BaScAs (P4/nmm), Pb substituting for As, 1 in 8 by optB86b-vdW -> density of states within about 0.4 eV of the Fermi energy 1.101 states/eV per atom
Pd2AuSnSb (P3m1, #156), gallium dopant on a tin site, 1/6 substitution by r²SCAN+rVV10+SOC -> density of states within about 0.4 eV of the Fermi energy 0.362 states/eV per atom
Ag5CuAu2 (Pmm2, #25) by GGA-PBEsol -> density of states within about 0.4 eV of the Fermi energy 0.279 states/eV per atom, formation energy referenced to the Pmm2 phases of Ag5Cu3 and Ag5Au3 -1.496 meV per atom
Mg2YCu2Ge2 (R-3m, #166), antimony dopant on a germanium site, 1/8 substitution by r²SCAN+SOC -> density of states within about 0.4 eV of the Fermi energy 0.215 states/eV per atom